DFT results

Within HSE06, Sr2Ag2In [P4/mbm] (remark: doubtful: it includes the strain energy of another functional's geometry) is found to have a formation energy from the elements of -0.31 eV per atom. Within PBEsol, a neutral Te-on-Cd antisite (site 5 of 6) in Cd6HgTe7 [R3m] (42-atom cell, from the pure elements) is found to have a defect formation enthalpy ΔHf of 2.14 eV. Within r2SCAN, Li substituting for Ag in SrAu2Ag2 [I4/mmm] (1 in 10) is found to have a substitution energy of -0.62 eV. KAg₂SbSe₄ [I-42m] was studied in HSE06, where its formation energy from the elements equals -0.46 eV per atom. The (11-20) surface of MgCd2STe2 [P3m1] (11.0 Å film) was studied in WC, where its EA equals 4.10 eV. Within WC, a Bi dopant on a Mg site in barium magnesium hydride (BaMgH₄) [Cmcm] (substitution level 1/8) is found to have a net spin magnetisation per cell of 1 μB and a largest on-site spin moment of 0.406 μB. Within HISS, a sheet of HMnCl3 [P-1] (2 layers) (remark: not the ground state) is found to have a calculated band gap Eg of 5.67 eV. A Br dopant on a Se site (site 3 of 4) in ordered In₀.₇₅Ga₀.₂₅Se [R3m] (substitution level 1/16) was studied in r²SCAN+D3(BJ) (remark: doubtful: the moment doesn't fit the electron count, so bands are partly filled on this k-mesh), where its net spin magnetisation per cell equals 0.556 μB and its largest on-site spin moment equals 0.056 μB. A (10-10)-oriented surface of Ti₃Ni₃GeSi₂ [P-62m] (film thickness 21.0 Å) was studied in HSE06, where its calculated band gap Eg equals 0.00 eV. Within r2SCAN, a neutral Li interstitial in Ca5MgS6 [C2/m] (36-atom cell) is found to have a maximum displacement of a host atom from its unrelaxed position of 0.327 Å. The (100) surface of Mg3IrCu [Cmcm] (4.4 Å film) was studied in HSE06, where its calculated band gap Eg equals 0.00 eV. A (010)-oriented surface of In₂Al₂AsSb₃ [P1] (film thickness 4.4 Å) was studied in optPBE-vdW (remark: doubtful: it includes the strain energy of another functional's geometry), where its surface energy equals 0.46 J/m². Within PBEsol, Ti substituting for V (site 5 of 5) in V5O12 [P1] (10% Ti) is found to have a net spin magnetisation per cell of 1 μB and a largest on-site spin moment of 0.317 μB. Within r2SCAN, neutral Cd on the Th site in ThCdNAs [R-3m] (vs. pure elements, 32 atoms/cell) is found to have a defect formation enthalpy ΔHf of 7.50 eV. A Ca dopant on a Sr site in strontium tantalum oxide (Sr₃Ta₄O₁₂) [Im-3] (substitution level 1/6) was studied in HSE06, where its substitution energy equals 0.39 eV. A (11-20)-oriented surface of Hg₄ZnSe₂Te₃ [R3m] (film thickness 8.9 Å) was studied in PBEsol, where its EA equals 4.34 eV.